Calculated properties

Crystal & Space group & Case & Functional & Remark & Result \\
\hline
hydrogen interstitial (H_i) in a-In-Sn-Zn-O with In:Sn:Zn = 1:1:1 & - & E$_F$ at CBM, ½H$_2$ as reference state, 150-atom structure no. 6 & HSE06 (relaxed in HSE06) & a learned potential made the glass; not checked against measurements & formation energy of the energetically most favourable site, charge +1 -1.37 eV; formation energy at the energetically preferred site for net charge -1, taking only the hydride form for the -1 state 1.27 eV; formation energy at the energetically preferred site for a hydroxyl beside a pair of trapped electrons, net charge -1 0.22 eV \\
amorphous In-Ga-Zn oxide (In:Ga:Zn = 1:1:4) & - & O atom (neighbours Ga at 1.87 Å (which has 3 O), Zn at 1.95 Å (4 O), Zn at 1.95 Å (4 O); 3.22 Å from the defect) at an O vacancy with one H 2.5 Å away (charge 0; as H on metal; the missing O was bonded to 1 In, 1 Ga and 2 Zn; the metals nearest to the vacant site are Ga at 1.8 Å, Zn at 2.1 Å, In at 2.4 Å, Zn at 2.5 Å and Ga at 3.3 Å) & DFT (r2SCAN) & a learned potential made the glass; this form is never the stable one in HSE06 & s-orbital spin population in the atom's PAW sphere 0.006 electrons; p spin population ρ$_p$ inside the atom's PAW sphere 0.067 electrons \\
gas-phase dissociative ionization e⁻ + SiMe2Ph → SiMePh + CH3⁺ + 2 e⁻ & - & - & CCSD(T)//ωB97X-D3(BJ) & not checked against measurements & thermochemical reaction threshold ΔE(0 K) 12.41 eV \\
gas-phase ligand exchange between Ni(CH$_2$CHCH$_2$)$_2$ and SiH$_3$N(CH$_3$)$_2$ to give Ni(CH$_2$CHCH$_2$)(N(CH$_3$)$_2$) and SiH$_3$CH$_2$CHCH$_2$ & - & - & PW6B95-D3(BJ)//ωB97X-D3(BJ) & not checked against measurements & enthalpy of the singlet transition state for step 1 of 2 relative to the separated reactants at 298 K 117.1 kJ/mol \\
MoSi$_2$ & #139 & chromium diffusion via vacancies, Mo-site substitutional–vacancy pair, vacancy also on the Mo site & RPBE on r²SCAN geometries & not checked against measurements; may not be converged with the cell's size & solute–vacancy binding enthalpy at 0 K (positive when the pair is bound) 0.03 eV \\
amorphous Si3N4 with 4.3 F and 4.3 NH per nm² & - & etch step (*N)SiF3 + CF4(g) → *N(CF3) + SiF4(g) (CF4 breaking the last Si-N back bond; once the site has reacted with 2 HF), at the Si that starts bonded to F at 1.57, F at 1.58, F at 1.58 and N at 1.67 Å, whose 1.67 Å bond breaks, 1.16 nm² cell & transition-state theory on HSE06-D3(BJ)//r²SCAN+rVV10 & r2SCAN+rVV10 missed its lab check on barriers; a structure isn't fully relaxed; its edge-sharing tetrahedra may be unusually reactive; its electronic state is in doubt; one patch of a glass that a learned potential made; one site of one small amorphous model; the surface is metastable, as it has a lower form & base-10 logarithm of the reaction rate in s⁻¹ per unoccupied site, starting from the gaseous reactant at 1 Torr and 25 °C -62.7; base-10 logarithm of the reaction rate in s⁻¹ per unoccupied site, starting from the gaseous reactant at 1 Torr and 250 °C -35.0; base-10 logarithm of the reaction rate in s⁻¹ per unoccupied site, starting from the gaseous reactant at 1 Torr and 600 °C -20.1; base-10 logarithm of the first-order rate constant in s⁻¹ for reaction of the adsorbed reactant at 25 °C -56.6; base-10 logarithm of the first-order rate constant in s⁻¹ for reaction of the adsorbed reactant at 250 °C -27.5; base-10 logarithm of the first-order rate constant in s⁻¹ for reaction of the adsorbed reactant at 600 °C -12.0 \\
reaction Al(N(CH3)2)2(dmap)* → Al(N(CH3)2)(dmap)* + N(CH3)2* on Al-terminated Ni2Al3(10-11) & - & dmap: 1-dimethylamino-2-propoxide & RPBE//rev-vdW-DF2 & this method puts whole depositions too far uphill & reaction energy with each species adsorbed separately -0.66 eV \\
interstitial hydrogen near the interface between amorphous Al$_2$O$_3$ and bixbyite In$_2$O$_3$(001) & - & 2.1 Å on the In$_2$O$_3$ (bixbyite) side of interface 1, bonded to 1 oxygen at charge +1 but to 1 indium at charge -1 & DFT (r2SCAN) & one site in one model; a metastable level in HSE06; not converged with the cell's size; the same calculation in HSE06 missed its lab check & 0/-1 transition level above the VBM of bixbyite In$_2$O$_3$ 1.50 eV \\
molecular O$_2$ interstitial defect in low-density a-InGaZnO$_4$ (5.24 g/cc) & - & - & HSE06 (relaxed in HSE06) & a learned potential made the glass; not checked against measurements; only 4 of 8 sites gave a value; it may sooner change its charge at most sites; a lower hop is often missed; one hop doesn't show how mobile it is; the sites that gave a value needn't be typical & spread (1σ) over sites adjacent to voids in the lowest barrier for an elementary O$_2$ diffusion step at charge 0 0.66 eV \\
amorphous 4:1:1 indium-gallium-zinc oxide & - & O atom (neighbours Ga at 2.04 Å (which has 5 O), In at 2.19 Å (4 O), In at 2.20 Å (4 O), In at 2.21 Å (5 O); 2.54 Å from the defect) at an O vacancy with one H 2.5 Å away (charge -1; as H on metal; the missing O was bonded to 4 In; the metals nearest to the vacant site are In at 1.9 Å, In at 2.0 Å, In at 2.0 Å, In at 2.4 Å and In at 3.7 Å) & HSE06 ΔSCF on r²SCAN geometries & not checked against measurements; a learned potential made the glass; the structure isn't a minimum in HSE06; it may ionize in a larger cell; metals trap two of the electrons, and in HSE06 such forms are almost never as stable as charge +1; includes a lasting rearrangement of the glass; without the cell's charged background, about 0.2 eV higher per unit of positive charge & O 1s chemical shift in binding energy, referenced to the average of all O sites in the defect-free film 0.17 eV \\
rutile SnO2 & P42/mnm & Ir on Sn's site, net spin 2 μB at charge +1 and 1 μB at charge 0 & hybrid DFT (HSE06) & - & ε(+/0) − E$_v$ 1.73 eV; E$_c$ − ε(+/0) 1.13 eV \\
amorphous GeS2 & - & reaction Ge-S + HCl → Ge-Cl + H-S of one molecule with one Ge-S bond, at one 2.21 Å bond picked as typical, with the attacked Ge bonded to 4 S, and the leaving S to 2 Ge at an angle of 98° to the bond & r²SCAN+rVV10 & a learned potential made the glass & zero-point vibrational energy correction for the pre-reactive complex with respect to the separated molecule and glass 0.05 eV \\
diamond cubic Si & - & gold–selenium defect pair (Au$_{\mathrm{Si}}$–Se$_{\mathrm{Si}}$), charge +1, spin 1, about C3v symmetry, nucleus: Si with 4 Si at 2.34 to 2.36 Å, 3.86 Å from the atom with the most spin, mean of 6 alike & r²SCAN on HSE06 geometries & the ground state is unsure & Voronoi spin population of the atom 0.041 electrons \\
magnesium and molybdenum co-doped GaN, rocksalt phase, at 25% and 8.33% of the cation sites, respectively & - & 0 GPa, Ga$_{32}$Mg$_{12}$Mo$_4$N$_{48}$ quasirandom supercell, single configuration & DFT (r2SCAN) & the same calculation in r2SCAN+rVV10 missed its lab check & relative energy (wurtzite phase = 0) 455.8 meV per formula unit \\
MgZnO$_2$ (Pmc21) with 3.12% of the O sites occupied by F (1.3×10²¹ cm⁻³) & - & ordered alloy, periodic array of neutral dopants, site beside 2 Mg and 2 Zn, at the undoped r2SCAN lattice, site symmetry m & DFT (r2SCAN) & the same calculation in HSE06 missed its lab check; another form is close in energy, and other methods may prefer it & spin-orbit-induced relative change in m*$_{opt}$ of the undoped host at equivalent rigid-band electron doping 0.0 % \\
4H-SiC & #186 & chlorine–magnesium defect pair (Cl$_{\mathrm{C}}$–Mg$_{\mathrm{Si}}$), 4H polytype, charge 0, spin 1/2, on the hexagonal site of C and the quasi-cubic site of Si, about C1 symmetry, nucleus: Mg with 3 C at 2.02 to 2.03 Å and 1 Cl at 2.32 Å, part of the defect, 3.87 Å from the atom with the most spin & hybrid DFT (HSE06) & the isotropic part lacks core polarization & principal value of A(²⁵Mg) with the lowest magnitude -0.08 MHz; ²⁵Mg HFC principal component A$_{ii}$ (middle in magnitude) 0.11 MHz; largest-magnitude principal value of the ²⁵Mg hyperfine tensor 0.12 MHz \\
amorphous In-Zn oxide (In:Zn = 1:2) & - & In atom (neighbours O at 2.11, 2.11, 2.14 and 2.19 Å; H at 1.88 Å; nearest metal Zn at 2.88 Å; 1.88 Å from the defect) at interstitial H (charge -1; as H on metal; nearest metals In at 1.9 Å, Zn at 2.0 Å, In at 2.2 Å, In at 3.2 Å and In at 3.2 Å) & LAK on r²SCAN geometries & such values missed their lab check, which had only other elements; a learned potential made the glass; usually not the lowest form at this charge & ¹¹⁵In quadrupolar coupling constant C_Q 245 MHz; quadrupolar asymmetry parameter η$_Q$ 0.55 \\
•O=Hf2 center near the interface of a-HfO$_2$ with single-layer WS$_2$ & - & 1.2 Å into the amorphous HfO2 from interface 1, total charge 0, reaction: O-H + H′2 → O-H′ + HH′ & HISS & one path at one site in one model; not checked against measurements & initial-state energy E$_{IS}$ referenced to the isolated neutral passivated dangling bond and H$_2$(g) 0.23 eV; transition-state energy relative to the isolated neutral passivated site and gas-phase H$_2$ 1.60 eV; final-state energy E$_{FS}$ measured from the neutral passivated site and gas-phase H$_2$ at infinite separation 0.23 eV \\
amorphous 3:2:1 indium-gallium-zinc oxide & - & O atom (neighbours Ga at 1.88 Å (which has 4 O), Ga at 1.90 Å (5 O), In at 2.41 Å (6 O), In at 2.43 Å (5 O); 2.47 Å from the defect) at interstitial H (charge -1; as H on metal; nearest metals In at 1.8 Å, Ga at 1.9 Å, Ga at 2.3 Å, In at 2.6 Å and Ga at 3.7 Å) & HSE06 on r²SCAN geometries & such values missed their lab check; a learned potential made the glass; usually not the lowest form at this charge; includes a lasting rearrangement of the glass & nuclear quadrupole coupling constant C_Q of ¹⁷O 3.73 MHz; quadrupolar asymmetry parameter η$_Q$ 0.27 \\
monoclinic HfO2 & P21/c & vacancy of Hf next to interstitial H, net spin 1 μB at charge 0 and 0 μB at charge -1 & DFT (r2SCAN) & from an extrapolated curve; such values missed their lab check & relaxation energy in charge state 0, from the equilibrium geometry of charge state -1 1.26 eV; S (q = 0, from the q = -1 geometry) 47 \\
a free-standing (011) film of 8 cation layers cut from polar orthorhombic (Pca21) ZrO2 & - & polar axis c, at -1.5% biaxial strain, bare & r²SCAN+rVV10 & not checked against measurements; it may have no barrier to the lower form; only metastable & eff. coordination no., cation layer 7 from the positive-polarization side 6.3; eff. coordination no., cation layer 8 from the positive-polarization side 5.3 \\
bilayer of GaSe-type GaInSe2 (Se-Ga-In-Se from the bottom) on GaSe-type GaInSe2 (Se-In-Ga-Se from the bottom) in AbbA BaaB stacking & - & atomic planes listed from the bottom, A/B/C for anions and a/b/c for cations & DFT (LDA) & not checked against measurements & calculated band gap 1.14 eV \\
initially bare diamond(100), with symmetric dimers (2×1), after adsorbing 7.9 HF per nm² & - & removal of one surface atom as CF4(g), 1.01 nm² cell & HSE06//r²SCAN+rVV10 & not checked against measurements; an upper bound; r2SCAN+rVV10's magnetism here may be an artefact & minimum removal energy over the sites sampled, any ligands coming from the surface 8.27 eV \\
wurtzite AlN & - & gallium–vacancy defect pair (Ga$_{\mathrm{Al}}$–Va$_{\mathrm{N}}$), net magnetization 0 μB (q = +1), 1 μB (q = 0) & hybrid DFT (HSE06) & - & mass-weighted displacement ΔQ between charge states +1 and 0 1.95 amu^½ Å; largest atomic displacement between the +1 and 0 charge states 0.16 angstrom \\